With r²SCAN+rVV10, we obtain for Na$_2$SrBi$_2$O$_5$ (P1) a density of 6.44 g/cm³ and a cohesive energy of 4.18 eV/atom.

Calculations on KCaScS3 (P21/m) with r²SCAN+rVV10 yield an energy of formation of -2.07 eV per atom.

With r²SCAN, we obtain for KPt2O4 (I41/a) a volume of 14.9 Å³ per atom.

Calculations on Ag$_3$NiF$_6$ (Pmma) with HSE06 yield a band gap by HSE06 of 2.11 eV.

Calculations on KNiCoF$_6$ (P4$_2$/mmc) with r²SCAN+U yield a density of 3.73 g/cm³ and an energy above competing phases of 44 meV/atom.

With r²SCAN, we obtain for LiCoO2 (P21/m) (no spin) a calculated least direct gap of 1.46 eV.

Calculations on CoFeF$_4$ (I4$_1$md) with r²SCAN+U yield a volume of 12.0 Å³ per atom.

With r²SCAN+U, we obtain for Li$_5$Fe$_3$F$_{12}$ (P1) an energy of formation of -2.86 eV per atom.